Computed values

At the r2SCAN level, Li on Al's site next to Mg on Al's site in wurtzite AlN [P63mc] (in its lowest form at each charge) (remark: the pair may not be bound; not checked against measurements) shows a charge-state -2 relaxation volume, Fermi level pinned to the valence band edge of 8.5 Å³, a trace of the relaxation volume tensor for q = -2, EF at the CBM of -5.0 Å³, a slope of defect formation energy vs. (001) biaxial tensile strain, charge state -2, Fermi level at VBM of -468 meV/%, a strain derivative of the defect formation energy for uniaxial stress along [100] (tensile strain positive), charge state -2, EF at the VBM, minimum over defect orientations of -169 meV/% and a max. dE_f/dε over orientations (uniaxial stress ∥ [100], tensile ε > 0, q = -2, EF = E_VBM) of -166 meV/%. At the HSE06 level, an interstitial Na atom (Naᵢ) in cubic ZnSe (at the energy minimum of the migration path) (remark: not checked against measurements) shows a charge-state +1 relaxation volume, Fermi level pinned to the valence band edge of 17.1 Å³ and a trace of the relaxation volume tensor for q = +1, EF at the CBM of 28.6 Å³. At the r2SCAN level, an interstitial Cl atom (Clᵢ) in cubic ZnS (at the energy minimum of the migration path) (remark: a rival form or path lies close; not checked against measurements) shows a charge-state +1 relaxation volume, Fermi level pinned to the valence band edge of 30.2 Å³ and a trace of the relaxation volume tensor for q = +1, EF at the CBM of 39.6 Å³. At the DD-r²SCAN level, substitutional Cl on the O site neighboring an O-site vacancy (ClO–VO) in argutite (GeO₂) (at the energy minimum of the migration path) (remark: not checked against measurements) shows a charge-state +1 relaxation volume, Fermi level pinned to the valence band edge of 6.0 Å³ and a trace of the relaxation volume tensor for q = +1, EF at the CBM of 14.4 Å³.